1. zinc-blende SiGe (space group F-43m), interstitial Co, an ordered alloy, net spin 2 μB at charge +1 and 3 μB at charge 0: r²SCAN (remark: this method missed its lab check) (+/0) CTL above the VBM 0.68 eV, (+/0) CTL below the CBM 0.10 eV
2. sapphire (Al2O3), substitutional Au on the Al site, lowest formation energy configuration for each q: DD-r2SCAN (remark: not checked against measurements) relaxation volume in charge state -2 with the Fermi level at the valence band maximum 16.4 Å³, relaxation volume for q = -2, EF at the CBM 0.3 Å³, slope of defect formation energy vs. (001) biaxial tensile strain, charge state -2, Fermi level at VBM -692 meV/%, strain sensitivity of the charged-state formation energy at the VBM, q = -2, uniaxial tensile stress along [100], signed per unit tensile strain -244 meV/%